DFT results

At the PBEsol level, Mn at the bcc Mo Σ19(116)[1-10] STGB (replacing Mo, 3.27 solute atoms per nm²) (remark: the functionals differ on the solute's moment) shows a magnetic moment of the Mn impurity of 0.00 μ_B. According to LDA, the CsCl-type RuAl Σ3 (112)[1-10] symmetric tilt boundary with Mn replacing Al (4.59 at/nm² of solute) has a magnetic moment of the Mn impurity of 1.97 μ_B.